DFT results

At the HSE06 on r²SCAN geometries level, an In atom (bonded to 5 O at 2.06 to 2.31 Å) (the higher in coupling of 2 such) in a-InGaZnO4 obtained at a quenching rate of 3 K ps⁻¹ (defect-free, quenched sample 5) (remark: such values missed their lab check, which had only other elements; a learned potential made the glass) shows a ¹¹⁵In C_Q of 338 MHz.